## Sc$_{2}$H$_{3}$P$_{3}$O$_{9}$ (space group #176), (0001) plane strained biaxially by +1.2%
PBE results
lowest zone-center optical phonon frequency (negative if imaginary): 78.61 cm-1

## Ti-Cu compound TiCu (space group #166)
SevenNet-l3i5 (machine-learned potential) results
lowest zone-center optical phonon frequency (negative if imaginary): 108.9 cm-1